VIn7Se8 (P-6m2, hexagonal) (near configuration) was studied in r2SCAN+D3(BJ), where its shortest V···V pair distance d_min equals 1.896 angstrom.
Ta16V2N9 (C2/m, monoclinic) (middle pair) was studied in r2SCAN, where its shortest V···V pair distance d_min equals 4.218 angstrom.
Be6Nb8V (P4/mbm) (middle pair) was studied in r2SCAN, where its shortest V···V pair distance d_min equals 4.559 angstrom.
Zr4Ti7VMo4 (I4/mmm, tetragonal) (middle pair) was studied in r2SCAN, where its shortest V···V pair distance d_min equals 3.869 angstrom.